First-principles data

Compound, Symmetry, Case, Method, Result
TiY₃N₄, Pm, -, r²SCAN, minimum optical phonon frequency ω_min at the Γ point (imaginary modes negative) 91.90 cm^-1
AuSn₂Sb, R3̄m, -, PBEsol, minimum optical phonon frequency ω_min at the Γ point (imaginary modes negative) 72.48 cm^-1; basal-plane ρe-ph at 300 K 14.27 μΩ cm; phonon-limited resistivity along the c axis at 300 K 12.93 μΩ cm; λ 0.714; electron mean free path (EMFP) at 300 K 7.940 nm
RuO₄, C2/c, at a pressure of 6 GPa, rev-vdW-DF2, minimum optical phonon frequency ω_min at the Γ point (imaginary modes negative) 79.73 cm^-1
CsGaC₂S₆, R3̄, -, r²SCAN, minimum optical phonon frequency ω_min at the Γ point (imaginary modes negative) 31.44 cm^-1